At the RPBE//r²SCAN+rVV10 level, the reaction Al* + 3 F* + SiI4(g) → AlF2I(g) + SiFI3(g) at the added Al atom (originally bonded to 5 F) on α-AlF3(01-12) + 1 AlF3 (surface area of 1.92 nm² per cell) (remark: r2SCAN+rVV10 missed its lab check on which materials etch) shows an overall reaction energy per atom removed of 1.61 eV. According to RPBE//r²SCAN+rVV10, the etch reaction YF3(s) + NH3(g) → YF3(NH3)(g) of YF3 (bulk) in Pnma (remark: only r2SCAN+rVV10 has a lab check's verdict) has an overall reaction energy per atom removed of 1.50 eV.